Computed values

CoNiCuAl₃ [Amm2] was studied in PBEsol, where its incompressibility equals 148 GPa.